At the r²SCAN+rVV10 level, Sn3S4 in C2/m shows a mean atomic volume of 24.2 Å³/atom.
According to r2SCAN, SbAs2Se6 in C2/c has a mean atomic volume of 26.5 Å³/atom.
At the HSE06+D3 level, Ga4GeSb2Se in I-42m shows a mean atomic volume of 25.4 Å³/atom.
According to PBEsol, BaZnBi2 in I4/mmm has a mean atomic volume of 30.7 Å³/atom.
At the r2SCAN level, Pb7GeO16 in Immm shows a mean atomic volume of 13.5 Å³/atom.
At the r²SCAN+U level, CaMnTi2O6 in R3 shows a mean atomic volume of 11.5 Å³/atom.
According to r²SCAN+rVV10, Y3Te2Se in C2/m has a mean atomic volume of 27.2 Å³/atom.
At the r2SCAN level, Fe2Be in I4/mcm shows a mean atomic volume of 10.2 Å³/atom.